compound, space group, functional, density of states at the Fermi level [per eV per atom]
tetragonal BaScPt2Al, I-4m2, DFT-r2SCAN, 0.69
PtIn4, I4/mmm, DFT-r2SCAN, 0.42
C12H16AuS8, P1, r²SCAN+rVV10, 0.13
orthorhombic Sc6Ni5Ag, Cmmm, DFT-r2SCAN, 0.68
tetragonal In2SnBi, P4/mmm, r²SCAN+rVV10, 0.47
tetragonal La2Pd4GeSb3, P-4m2, DFT-r2SCAN, 0.41
MgHf2In3, Cmmm, DFT-r2SCAN, 0.33
CaPd2Al2, I4/mmm, DFT-r2SCAN, 0.48
tetragonal ZrMn2Ga5, I4/mmm, DFT-r2SCAN, 0.31
hexagonal BiCu2Te2, P6_3/mmc, r²SCAN+rVV10, 0.32
orthorhombic MnIr2Al8, Immm, DFT-r2SCAN, 0.15
tetragonal VCr3Pt12, P4/mmm, DFT-r2SCAN, 1.18
monoclinic La3PtGe3, C2/m, DFT-r2SCAN, 0.32
La5Pd2Pt5, C2/m, DFT-r2SCAN, 0.57
orthorhombic CrIrO4, Cmmm, r²SCAN+U, 0.36
HfIn2, Pnma, DFT-r2SCAN, 0.31
orthorhombic La3Pt2Al9, Immm, DFT-r2SCAN, 0.39
orthorhombic Zr5Zn3, Cmmm, DFT-r2SCAN, 0.74
orthorhombic Ba2SrSnO, Imma, r²SCAN+rVV10, 0.016
rhombohedral ScAg2Zn9, R-3m, DFT-r2SCAN, 0.22
La8Ir3PtTe4, R-3m, r²SCAN+rVV10, 0.79
InGa2, Imma, DFT-r2SCAN, 0.41
orthorhombic BaLa2TiO5, Immm, r²SCAN+U, 0.031
SrNiIrCu, R3m, DFT-r2SCAN, 0.43
hexagonal TaCoAs, P-62m, DFT-r2SCAN, 0.70
monoclinic Ba2MgAl2, C2/m, DFT-r2SCAN, 0.69
Zr3NiIr2In2Al, Amm2, DFT-r2SCAN, 0.41
rhombohedral Ba2Pd3Sn, R-3m, DFT-r2SCAN, 0.72
tetragonal LaAgBi2, P4/nmm, r²SCAN+rVV10, 0.31
Y4As3Te, Pmmm, r²SCAN+rVV10, 0.23
monoclinic CoIr2Ge4, C2/m, DFT-r2SCAN, 0.46
Zr4CuZn, P4/mmm, DFT-r2SCAN, 0.79